{"compound": "HgBeSe2", "space_group": "I-42d", "method": "r2SCAN+rVV10", "bulk elastic modulus [GPa]": 66}
{"compound": "CuMnCl3", "space_group": "R-3", "method": "r2SCAN+U+rVV10", "bulk elastic modulus [GPa]": 31}
{"compound": "ordered Ba0.5Sr0.5MoO3", "space_group": "Fm-3m, #225", "method": "r²SCAN", "bulk elastic modulus [GPa]": 188}
{"compound": "Sr2SiS4", "space_group": "P21/m", "method": "r2SCAN+rVV10", "bulk elastic modulus [GPa]": 41}
{"compound": "Er2AsCl2", "space_group": "P-3m1, #164", "method": "r2SCAN+rVV10", "bulk elastic modulus [GPa]": 36}
{"compound": "ScNi31", "space_group": "I4/mmm, #139", "method": "r²SCAN", "bulk elastic modulus [GPa]": 205}
{"compound": "SrCd11Zn4Se16", "space_group": "I-42m, #121", "method": "r2SCAN+rVV10", "bulk elastic modulus [GPa]": 55}
{"compound": "BaMg3O4", "space_group": "Pm-3m, #221", "method": "r²SCAN", "bulk elastic modulus [GPa]": 112}
{"compound": "Hf2Al4C5", "space_group": "R-3m, #166", "method": "GGA-PBEsol", "bulk elastic modulus [GPa]": 196}
{"compound": "Ho2Mn2Co15", "space_group": "R-3m", "method": "r²SCAN", "bulk elastic modulus [GPa]": 158}
{"compound": "Pd5Ga3", "space_group": "Pbam", "method": "GGA-PBEsol", "bulk elastic modulus [GPa]": 175}
{"compound": "CoGa2", "space_group": "P4/mmm, #123", "method": "r²SCAN", "bulk elastic modulus [GPa]": 133}
{"compound": "CrFeAs4", "space_group": "P2/m", "method": "r²SCAN", "bulk elastic modulus [GPa]": 107}
{"compound": "TiMnGe", "space_group": "P-62m", "method": "r²SCAN", "bulk elastic modulus [GPa]": 114}
{"compound": "YAG (Y3Al5O12)", "space_group": "Ia-3d, #230", "method": "r²SCAN", "bulk elastic modulus [GPa]": 187, "experiment": "bulk modulus = 187 GPa (garnet)"}
{"compound": "BaPbO3", "space_group": "Imma, #74", "method": "r2SCAN+rVV10", "bulk elastic modulus [GPa]": 123}